Y4C2Te in R-3m, (11-20) surface, 9.2 Å film
functional: PET-MAD-S 1.6 (machine-learned potential)
γ_surf: 1.17 J/m²

ZrAu2 intermetallic in I4/mmm, (100) face, 3.5 Å thick film
functional: HISS
remark: doubtful: it includes the strain energy of another functional's geometry
γ_surf: 1.82 J/m²

Ga2SnTe in I-42d, (110) surface, 8.7 Å film
functional: HISS+SOC
remark: doubtful: it includes the strain energy of another functional's geometry
γ_surf: 0.53 J/m²

GaAsO4(110) in C2221, 15.0 Å thick film
functional: r2SCAN
γ_surf: 0.81 J/m²

LaYNiCu intermetallic in Amm2, (010) face, 11.3 Å thick film
functional: PET-OMat-S (machine-learned potential)
γ_surf: 0.99 J/m²

CoPdNi2 intermetallic in I-4m2, (100) face, 8.9 Å thick film
functional: HSE06
remark: doubtful: it includes the strain energy of another functional's geometry
γ_surf: 1.25 J/m²

strontium gold arsenide (SrAuAs) in P-6m2, (11-20) face, 11.0 Å thick film
functional: MS-B86bl
remark: doubtful: it includes the strain energy of another functional's geometry
γ_surf: 0.72 J/m²

Fe3Pt intermetallic in R-3m, (0001) face, 5.2 Å thick film
functional: MEAM (force field)
γ_surf: 2.74 J/m²

yttrium indium sulfide (Y3InS) in Cmcm, (100) face, 7.8 Å thick film
functional: HISS
remark: doubtful: it includes the strain energy of another functional's geometry
γ_surf: 1.18 J/m²

ZrTa5Ru6 intermetallic in P2/m, (001) face, 20.4 Å thick film
functional: PBEsol
γ_surf: 2.45 J/m²

BiSO3F(010) in P21/m, 3.5 Å thick film
functional: PBEsol
γ_surf: 0.33 J/m²

V3Ir intermetallic in Fm-3m, (110) face, 4.2 Å thick film
functional: GAM
remark: doubtful: it includes the strain energy of another functional's geometry
γ_surf: 3.04 J/m²

copper bismuth sulfide (CuBiS2) in R-3m, (11-20) face, 10.4 Å thick film
functional: PET-OMat-S+D3(BJ) (machine-learned potential)
γ_surf: 0.49 J/m²

uranium copper arsenide (UCuAs2) in P4/nmm, (100) face, 3.9 Å thick film
functional: PET-OMat-S (machine-learned potential)
γ_surf: 0.95 J/m²

MoRu2Ni2 in I4mm, (110) surface, 7.4 Å film
functional: HSE06
remark: doubtful: it includes the strain energy of another functional's geometry
γ_surf: 2.64 J/m²

tantalum iron germanide (TaFeGe) in Pnma, (010) face, 5.7 Å thick film
functional: TM
remark: doubtful: it includes the strain energy of another functional's geometry
γ_surf: 2.88 J/m²

Ti3WCo2 in P4/mmm, (101) surface, 11.5 Å film
functional: HSE06
remark: doubtful: it includes the strain energy of another functional's geometry
γ_surf: 2.80 J/m²

Hf2Cu2Ga intermetallic in P4/mbm, (101) face, 13.2 Å thick film
functional: HSE06
remark: doubtful: it includes the strain energy of another functional's geometry
γ_surf: 2.05 J/m²

Hf2Ni4ZnIn in P-3m1, (10-10) surface, 7.2 Å film
functional: PBEsol
γ_surf: 2.36 J/m²

Co8Pt3 in C2/m, (100) surface, 7.8 Å film
functional: PET-OMat-S (machine-learned potential)
γ_surf: 2.43 J/m²

Au6Ag5Ge in Immm, (001) surface, 18.3 Å film
functional: PBEsol
γ_surf: 1.16 J/m²

Sc4PtNi3 intermetallic in R-3m, (11-20) face, 11.2 Å thick film
functional: HSE12s
remark: doubtful: it includes the strain energy of another functional's geometry
γ_surf: 1.36 J/m²

CuCd2InS4 in I-42m, (100) surface, 5.6 Å film
functional: PBEsol
γ_surf: 0.85 J/m²

HfRhCuZn intermetallic in F-43m, (110) face, 4.4 Å thick film
functional: HSE06
remark: doubtful: it includes the strain energy of another functional's geometry
γ_surf: 1.59 J/m²

Cs2PbBrI3 in Immm, (010) surface, 9.3 Å film
functional: r2SCAN
γ_surf: 0.11 J/m²

barium gold phosphide (Ba8Au2P) in C2/m, (100) face, 19.9 Å thick film
functional: PBEsol
γ_surf: 0.28 J/m²

Ta2Mo3 in P4/mmm, (110) surface, 9.0 Å film
functional: PET-OMAD-S (machine-learned potential)
γ_surf: 2.94 J/m²

La3Pt2In3 intermetallic in P-62m, (10-10) face, 20.2 Å thick film
functional: r2SCAN+SOC
remark: doubtful: it includes the strain energy of another functional's geometry
γ_surf: 1.15 J/m²

YAlCO(11-20) in R-3m, 8.6 Å thick film
functional: LDA
remark: doubtful: it includes the strain energy of another functional's geometry
γ_surf: 2.06 J/m²

titanium indium nitride (Ti3InN) in C2/m, (010) face, 4.1 Å thick film
functional: HSE06
remark: doubtful: it includes the strain energy of another functional's geometry
γ_surf: 1.70 J/m²

RuCo2Ni2Al5 in Cm, (11-20) surface, 8.1 Å film
functional: HISS
remark: doubtful: it includes the strain energy of another functional's geometry
γ_surf: 2.10 J/m²

copper nickel germanide (Cu2Ni3Ge2) in R-3m, (0001) face, 12.3 Å thick film
functional: PBEsol
γ_surf: 1.32 J/m²